Crystal & Symmetry & Case & Method & Remark & Result \\
\hline
baddeleyite-type HfO$_{2}$ & - & B interstitial (B$_{\mathrm{i}}$), charge -2, spin 1/2, about C1 symmetry, nucleus: O with 3 Hf at 2.02 to 2.13 Å, 2.68 Å from the atom with the most spin & HSE06 & this charge is never the stable one & isotropic hyperfine parameter a for ¹⁷O -13.2 MHz; ¹⁷O dipolar hyperfine coupling T (A∥ = a$_{iso}$ + 2T) -4.57 MHz; e²qQ/h for ¹⁷O 1.01 MHz; nuclear quadrupole coupling asymmetry η 0.87; local spin population from Voronoi analysis 0.033 electrons; s contribution to the site's PAW-sphere spin magnetisation 0.002 electrons \\
α-quartz SiO$_{2}$ & P3$_{2}$21 & O–O defect pair (O$_{\mathrm{i}}$–O$_{\mathrm{i}}$), charge -1, spin 1/2, about C1 symmetry, nucleus: O with 1 O at 1.31 Å and 1 Si at 1.97 Å, part of the defect, 1.31 Å from the atom with the most spin & PBEsol on HSE06 geometries & - & isotropic hyperfine parameter a for ¹⁷O -19.3 MHz; ¹⁷O dipolar hyperfine coupling T (A∥ = a$_{iso}$ + 2T) -74.4 MHz; e²qQ/h for ¹⁷O -12.9 MHz; local spin population from Voronoi analysis 0.435 electrons \\
monoclinic ZnGaInO$_{4}$ & P2/m & vacancy–N defect pair (V$_{\mathrm{In}}$–N$_{\mathrm{O}}$), Ga and Zn ordered in rows, charge 0, spin 1, on the In site with 6 O at a mean 2.19 Å and the O site with 1 Ga and 3 In at a mean 2.15 Å, about C1 symmetry, nucleus: O with 1 Zn at 2.02 Å and 3 In at 2.13 to 2.17 Å, 2.97 Å from the atom with the most spin & r²SCAN on HSE06 geometries & in a test radical the isotropic part was over 25% off the all-electron value & isotropic hyperfine parameter a for ¹⁷O -9.08 MHz; ¹⁷O dipolar hyperfine coupling T (A∥ = a$_{iso}$ + 2T) -1.96 MHz \\
α-Al$_{2}$O$_{3}$ & - & N dopant on an O site (N$_{\mathrm{O}}$), charge 0, spin 1/2, about C2 symmetry, nucleus: O with 4 Al at 1.86 to 2.02 Å, 2.69 Å from the atom with the most spin, mean of 2 alike & r²SCAN on HSE06 geometries & in a test radical the isotropic part was over 25% off the all-electron value & isotropic hyperfine parameter a for ¹⁷O -16.3 MHz; ¹⁷O dipolar hyperfine coupling T (A∥ = a$_{iso}$ + 2T) -7.40 MHz \\